First-principles data

Compound & Space group & Case & Method & Theoretical smallest direct gap [eV] \\
\hline
Al3B3P4As2 & P3m1 & - & r²SCAN & 0.994 \\
NaSrHfNbO$_6$ & F$\bar{4}$3m, cubic & +3% equibiaxial strain in (001), other strain components zero & GGA-PBEsol & 2.312 \\